CeHfO4 in C2/c was studied in DFT-r2SCAN, where its net magnetic moment equals 0.00 μB per atom.